[r2SCAN meta-GGA] Ba5Sn3 (space group I4/mcm), no spin: crystallographic density D_x = 4.90 g/cm3, cohesive energy E_c = 3.27 eV/atom, DOS at the Fermi level = 0.21 per eV per atom
[r²SCAN+rVV10] La3Cu3As4 (space group I-43d): crystallographic density D_x = 7.26 g/cm3, energy above the lowest-energy combination of other phases = 95 meV per atom, cohesive energy E_c = 4.78 eV/atom
[r²SCAN+rVV10] CoB2O3F2 (space group Cmc21): crystallographic density D_x = 3.61 g/cm3, energy above the lowest-energy combination of other phases = 6 meV per atom, cohesive energy E_c = 5.94 eV/atom
[r²SCAN+rVV10] Tl2SiCl6 (space group P-3m1): crystallographic density D_x = 4.86 g/cm3, energy above the lowest-energy combination of other phases = 66 meV per atom, cohesive energy E_c = 3.24 eV/atom
[r2SCAN meta-GGA] Li2MgSnS4 (space group P2/m): crystallographic density D_x = 3.28 g/cm3, energy above the lowest-energy combination of other phases = 32 meV per atom, cohesive energy E_c = 3.68 eV/atom
[r2SCAN meta-GGA] LaZnPO (space group P4/nmm): crystallographic density D_x = 5.75 g/cm3, energy above the lowest-energy combination of other phases = -111 meV per atom, cohesive energy E_c = 5.00 eV/atom
[r²SCAN+rVV10] NaFe2O3 (space group P-3m1): crystallographic density D_x = 4.96 g/cm3, energy above the lowest-energy combination of other phases = 49 meV per atom, cohesive energy E_c = 4.90 eV/atom, DOS at the Fermi level = 0.25 per eV per atom
[r2SCAN meta-GGA] C54 TiSi2: crystallographic density D_x = 4.12 g/cm3, cohesive energy E_c = 5.20 eV/atom, DOS at the Fermi level = 0.35 per eV per atom [observed: density = 4.043 g/cm³]
[DFT (PBE)] BaSn(SO4)2 (space group C2): crystallographic density D_x = 3.99 g/cm3, energy above the lowest-energy combination of other phases = 21 meV per atom, cohesive energy E_c = 4.79 eV/atom
[r2SCAN meta-GGA] GaTaO4 (space group Cmmm): crystallographic density D_x = 8.01 g/cm3, energy above the lowest-energy combination of other phases = 30 meV per atom, cohesive energy E_c = 6.35 eV/atom
[r2SCAN meta-GGA] TiFe (space group Cmmm): crystallographic density D_x = 6.47 g/cm3, energy above the lowest-energy combination of other phases = 45 meV per atom, cohesive energy E_c = 4.86 eV/atom, DOS at the Fermi level = 0.41 per eV per atom [observed: TiFe (Pm-3m): density = 6.5 g/cm³ (298 K, as-cast)]
[r²SCAN+U] LiCoFeO3 (space group C2/m): crystallographic density D_x = 5.11 g/cm3, energy above the lowest-energy combination of other phases = 11 meV per atom